Computed values

[r2SCAN+U] Ni2CoMn3(PO4)6 [P1]: ΔHf = -2.1 eV/atom
[r2SCAN] apatite-type Sr5V3O12Br: ΔHf = -3.1 eV/atom
[r2SCAN+rVV10] GaSbS [Cmc21]: ΔHf = -0.4 eV/atom
[r2SCAN] Pd13Pt2 [P-1]: ΔHf = 0.0 eV/atom
[r2SCAN] Na6CdSn2 [C2/m]: ΔHf = -0.2 eV/atom
[r2SCAN] Mn5Ge [Cmmm]: ΔHf = -0.1 eV/atom
[r2SCAN] Ir2VSi [P4/mmm]: ΔHf = -0.6 eV/atom
[r2SCAN] Ba8Au2P [C2/m]: ΔHf = -0.5 eV/atom
[r2SCAN] Ti8ON7 [Fm-3m]: ΔHf = -2.0 eV/atom
[r2SCAN+rVV10] YAgTe2 [C2]: ΔHf = -1.0 eV/atom
[r2SCAN] Mn4AuGeN2 [P-6m2]: ΔHf = -0.4 eV/atom
[r2SCAN+rVV10] RbCuTiTe2Se [P21/m]: ΔHf = -0.9 eV/atom
[r2SCAN] Mn2Pd8Ga [Immm]: ΔHf = -0.3 eV/atom
[r2SCAN] CaZn2Al4 [Cmmm]: ΔHf = -0.2 eV/atom
[r2SCAN+rVV10] C26H34O8 [P1]: ΔHf = -0.3 eV/atom
[r2SCAN] PbCdS2 [R-3m]: ΔHf = -0.7 eV/atom
[r2SCAN] Sr2RhSnO6 [P21/c]: ΔHf = -2.1 eV/atom
[r2SCAN] Mg3Ga [I4/mmm]: ΔHf = -0.1 eV/atom
[r2SCAN+rVV10] C9H11N3S2 [P-1]: ΔHf = 0.0 eV/atom
[r2SCAN+rVV10] Rb2AgSb [Cmcm]: ΔHf = -0.5 eV/atom
[r2SCAN] Ba8Ag2Si [Cm]: ΔHf = -0.1 eV/atom
[r2SCAN] Ti3TaFe2 [P4/mmm]: ΔHf = -0.1 eV/atom
[r2SCAN] Ti6Nb3Pd [P21/m]: ΔHf = -0.1 eV/atom
[r2SCAN] Sr2NiCuN [P4/mmm]: ΔHf = -0.3 eV/atom
[r2SCAN] CaY2PdO6 [P21/c]: ΔHf = -2.7 eV/atom
[r2SCAN] CuZn6Al2 [C2/m]: ΔHf = 0.0 eV/atom
[r2SCAN+rVV10] Rb2PaNp2Se6 [C2/m]: ΔHf = -1.7 eV/atom
[r2SCAN] Ba3RhSn3 [C2/m]: ΔHf = -0.7 eV/atom
[r2SCAN] Rb2PaWO6 [Fm-3m]: ΔHf = -2.7 eV/atom
[r2SCAN] Y2MnIr4Si3 [P-4m2]: ΔHf = -1.1 eV/atom
[r2SCAN] ZrTa3Ru4 [Pmmm]: ΔHf = -0.4 eV/atom
[r2SCAN] CrN [Pmmn]: ΔHf = -0.6 eV/atom [measured: CrN (Fm-3m): formation enthalpy = -117.2 kJ/mol, or -0.6073 eV/atom (298 K)]